Calculations on Eu2Pd2Cd (space group Immm, orthorhombic) with r²SCAN yield a computed VBM–CBM gap of 0.0 eV.

With HSE06, we obtain for NaMgH3 (space group Pnma) a computed VBM–CBM gap of 4.5 eV.

Calculations on tetragonal barium dioxide with HSE06 yield a computed VBM–CBM gap of 3.7 eV.

With HSE06, we obtain for HfZnP2 (space group P3m1, trigonal) a computed VBM–CBM gap of 0.0 eV.

With r²SCAN, we obtain for LiAgBe4 (space group F-43m) a computed VBM–CBM gap of 0.0 eV.

With HSE06, we obtain for CuTaMoO6 (space group R3, rhombohedral) a computed VBM–CBM gap of 1.5 eV.

With r²SCAN, we obtain for LaAu2Al2 (space group I4/mmm, tetragonal) a computed VBM–CBM gap of 0.0 eV.

With r²SCAN, we obtain for Hf4Os2Ir5Si6 (space group I4/mmm, tetragonal) a computed VBM–CBM gap of 0.0 eV.

With HSE06, we obtain for CaRhAs (space group Pnma) a computed VBM–CBM gap of 0.0 eV.

With r2SCAN+D4, we obtain for LiYP2Se6 (space group R3, rhombohedral) a computed VBM–CBM gap of 2.1 eV.

With r²SCAN, we obtain for ThRh (space group Pnma, orthorhombic) a computed VBM–CBM gap of 0.0 eV. In experiments on ThRh (B_f, Cmcm), the band gap is 0 eV (a metal, no gap).

With HSE06+D3, we obtain for NbS2Cl2 (space group C2/m, monoclinic) a computed VBM–CBM gap of 2.4 eV. As measured, it has a band gap of 1.89 eV (single crystal, 298 K, indirect, optical absorption).

Calculations on Sr3Lu2O2F8 (space group C2/m, monoclinic) with HSE06 yield a computed VBM–CBM gap of 6.1 eV.

Calculations on CaIrO4 (space group P21/c) with r²SCAN yield a computed VBM–CBM gap of 0.1 eV.

With HSE06, we obtain for BaPbTe2 (space group R-3m, rhombohedral) a computed VBM–CBM gap of 2.2 eV.

With DD-RSH-CAM with spin-orbit coupling, we obtain for KLiCd3S4 (space group R3m) a computed VBM–CBM gap of 3.2 eV.

Calculations on Ac4Te5S (space group P21/m) with HSE06 yield a computed VBM–CBM gap of 1.1 eV.

Calculations on HfTeSe (space group P3m1) with HSE06 yield a computed VBM–CBM gap of 0.3 eV.

Calculations on CsKTa2O6 (space group C2/m, monoclinic) with HSE06 yield a computed VBM–CBM gap of 5.2 eV.

With HSE06, we obtain for Si2O3(SO4) (space group C2, monoclinic) a computed VBM–CBM gap of 7.4 eV.

Calculations on BaAgP (space group P-6m2) with HSE06 yield a computed VBM–CBM gap of 0.7 eV.

Calculations on orthorhombic Ba2SiO4 (space group Pnma) with DD-r2SCANH with spin-orbit coupling yield a computed VBM–CBM gap of 8.0 eV.

Calculations on Sc5Pt3C (space group P63/mcm) with r²SCAN yield a computed VBM–CBM gap of 0.0 eV.

Calculations on CsKAlF5 (space group Pmmm, orthorhombic) with HSE06 yield a computed VBM–CBM gap of 8.2 eV.